Calculated properties

Formula	Case	Functional	Remark	Height above the adsorbate-free surface's top heavy atom [Å]
bare monoclinic ZrO2(-111)	N atom (in C2H6N; bonded to 2 C, and to Zr of the surface; N-C 1.44 to 1.45 Å, N-surface Zr 2.09 Å) of the adsorbed product of the step Hf(NMe2)3* → Hf(NMe2)2* + NMe2* (earlier: Hf(NMe2)4 dissociates at its bond to NMe2), coverage 0.75 per nm²	r2SCAN+rVV10	the product may have lower forms	1.3
silanol-terminated SiO₂ (α-cristobalite, (101) face) with 4.9 single ≡Si–OH sites per nm²	C atom (in C12H21O5Ti; bonded to 3 C and Ti; C-C 1.38 to 1.52 Å, C-Ti 2.65 Å; one of 2 alike) of the adsorbed product of the step O-Ti(C5Me5)(OMe)2* + O3 → O-Ti(OMe)2(C5Me5O3)* (earlier: Ti(C5Me5)(OMe)3 binds at O-H and loses OMe as MeOH), coverage 0.61 per nm²	r2SCAN+rVV10	the product may have lower forms	3.1
bare anatase TiO2(101)	Cl atom (bonded to Mo, and to Ti of the surface; Cl-Mo 2.86 Å, Cl-surface Ti 2.39 Å) of intact adsorbed MoOCl4, coverage 0.86 per nm²	r2SCAN+rVV10	partly dissociated, with a bond stretched by over 18%; at best metastable, as a reacted form is lower	1.5
β-Si3N4(0001) with 6.0 NH2 and 6.0 NH per nm²	C atom (in a molecule with no bond to the surface; bonded to N and 2 C; C-N 1.35 Å, C-C 1.39 to 1.41 Å) of intact adsorbed benzotriazole, coverage 0.67 per nm²	r2SCAN+rVV10	-	2.5